Computed values

Crystal & System & Method & Remark & Result \\
\hline
GaN & In–Ca complex (In$_\text{Ga}$–Ca$_\text{Ga}$), charge state +1, S = 1, approximately Cs symmetry & DFT-HSE06 & - & net spin on all the Ca atoms 0.09 electrons; net spin on all the Ga atoms -0.05 electrons; net spin on all the In atoms 0.00 electrons; net spin on all the N atoms 1.96 electrons \\
m-HfO$_2$ & Si–Ca complex (Si$_\text{Hf}$–Ca$_\text{Hf}$), -1 charge state, S = 1/2, symmetry close to C1 & DFT-HSE06 & this charge is never the stable one & net spin on all the Ca atoms 0.00 electrons; net spin on all the Hf atoms -0.02 electrons; net spin on all the O atoms 1.02 electrons; net spin on all the Si atoms 0.00 electrons \\